Computed values

Within r2SCAN meta-GGA, ZrSi2O6 in C2/c (at 600 K) is found to have a lattice thermal conductivity of 4.5 W/(m K), an isotopically pure lattice thermal conductivity of 4.5 W/(m K), a lattice thermal conductivity in 100 nm grains of 3.6 W/(m K), a lattice thermal diffusivity of 1.6 mm²/s, an isochoric heat capacity of 2.79 MJ/(m³ K) and a heat capacity weighted anharmonic linewidth percent of frequency of 2.7.